Calculated properties

| formula | case | theory | remark | result |
|---|---|---|---|---|
| MFM capacitor at V = 0 (film: Pca21 Hf0.5Zr0.5O2 (001), both electrodes: Mo (110)) | 8 cation planes thick, ordered alloy, bcc Mo strained to fit the film, abrupt single-domain model, polarization counted from cubic fluorite, with Ta in place of the metal of the electrode's first plane at its top interface, polarized toward the top interface, at the interface that the polarization points toward | r2SCAN+rVV10 | not checked against measurements; the film reconstructed here | N_contacts/A for O(film)–Ta(electrode) 13.9 per nm²; shortest O(film)–Ta(electrode) distance 2.04 Å; average O(film)–Ta(electrode) contact distance 2.18 Å; N_contacts/A for Zr(film)–Ta(electrode) 15.1 per nm²; shortest Zr(film)–Ta(electrode) distance 2.88 Å; average Zr(film)–Ta(electrode) contact distance 3.31 Å |
| a shorted capacitor of polar (Pca21) Hf0.5Zr0.5O2 (001) between Ta-ended TaN(111) electrodes | 8 cation planes thick, ordered alloy, rock-salt TaN strained to fit the film, abrupt single-domain model, polarization counted from cubic fluorite, with 1/2 O removed and 1/2 F added for each outermost cation at its top interface, polarized away from the top interface, at the interface that the polarization points toward | r2SCAN+rVV10 | not checked against measurements | N_contacts/A for O(film)–Ta(electrode) 11.4 per nm²; shortest O(film)–Ta(electrode) distance 2.02 Å; average O(film)–Ta(electrode) contact distance 2.14 Å; N_contacts/A for Zr(film)–Ta(electrode) 13.9 per nm²; shortest Zr(film)–Ta(electrode) distance 2.88 Å; average Zr(film)–Ta(electrode) contact distance 3.24 Å |
| a shorted capacitor of wurtzite ZnO (0001) between Ta-ended TaC(111) electrodes | 8 cation planes thick, rock-salt TaC strained to fit the film, single domain, at the interface that the polarization points away from | r2SCAN+rVV10 | not checked against measurements; an interface reacted | N_contacts/A for O(film)–Ta(electrode) 11.1 per nm²; shortest O(film)–Ta(electrode) distance 2.06 Å; average O(film)–Ta(electrode) contact distance 2.06 Å; N_contacts/A for Zn(film)–Ta(electrode) 33.3 per nm²; shortest Zn(film)–Ta(electrode) distance 3.29 Å; average Zn(film)–Ta(electrode) contact distance 3.29 Å |